Q: What does r²SCAN give for a neutral Se-on-Sn antisite defect in a sheet of tantalum tin selenide TaSn2Se6 (simulation box of 27 atoms)?
A: The thickness excluding van der Waals radii is 3.309 Å, the average nearest-neighbor outward relaxation at the defect site is -0.057 Å and the maximum host-atom displacement is 0.177 Å.

Task: estimate the r2SCAN+rVV10 result for a sheet of HMnCl3 in P-1, no. 2 (number of layers: 1) (remark: not the ground state).
Answer: thickness excluding van der Waals radii 4.472 Å, lattice parameter along the a axis 3.648 Å and length of lattice vector b 9.018 Å

Q: What does HSE06+D3 give for a sheet of YHBrI in R3m (2 layers)?
A: The thickness excluding van der Waals radii is 11.57 Å and the average layer spacing d_avg is 7.574 Å.

Task: estimate the GGA-PBEsol result for a neutral As-on-Te antisite defect in a sheet of TeAsCl (simulation box of 36 atoms).
Answer: thickness excluding van der Waals radii 3.264 Å, average nearest-neighbor outward relaxation at the defect site -0.126 Å and maximum host-atom displacement 0.350 Å

Q: What does r²SCAN give for a neutral missing Sb atom in a sheet of SiSbSe3 (simulation box of 30 atoms)?
A: The thickness excluding van der Waals radii is 3.694 Å, the average nearest-neighbor outward relaxation at the defect site is -0.095 Å and the maximum host-atom displacement is 0.329 Å.

Q: What does r²SCAN give for a neutral Hf vacancy (next to 2 S and 4 Se) in a sheet of Hf2TaSSe5 (27-atom cell)?
A: The thickness excluding van der Waals radii is 3.196 Å, the average nearest-neighbor outward relaxation at the defect site is 0.042 Å and the maximum host-atom displacement is 0.214 Å.

Task: estimate the HSE result for a Ge substitutional on Sn in a sheet of tin platinum oxide SnPtO4 (25% Ge substitution).
Answer: thickness excluding van der Waals radii 1.948 Å, mean dopant–neighbour distance over the 6 closest atoms 1.940 Å and relative change in area per atom -2.681 %

Q: What does r2SCAN+D3(BJ) give for a sheet of ZrTeHI in R3m (2 layers)?
A: The thickness excluding van der Waals radii is 11.58 Å and the average layer spacing d_avg is 7.551 Å.

Task: estimate the r²SCAN result for Te substituting for Br in a sheet of LuOBr (12.5% Te).
Answer: thickness excluding van der Waals radii 6.981 Å, mean dopant–neighbour distance over the 3 closest atoms 3.140 Å and relative change in area per atom -0.427 %

Task: estimate the r²SCAN result for a neutral As-on-Ti antisite defect in a sheet of Ti2SiAsTe2 (simulation box of 24 atoms).
Answer: thickness excluding van der Waals radii 6.816 Å, average nearest-neighbor outward relaxation at the defect site 0.096 Å and maximum host-atom displacement 0.269 Å

Q: What does HSE give for a Se substitutional on Br in a sheet of scandium tribromide (4.17% Se substitution)?
A: The thickness excluding van der Waals radii is 3.185 Å, the mean dopant–neighbour distance over the 2 closest atoms is 2.690 Å and the relative change in area per atom is -0.220 %.

Q: What does r²SCAN give for a neutral missing Cl atom (site 2 of 3) in a sheet of Nb3TeCl7 (simulation box of 33 atoms)?
A: The thickness excluding van der Waals radii is 3.847 Å, the average nearest-neighbor outward relaxation at the defect site is 0.174 Å and the maximum host-atom displacement is 0.178 Å.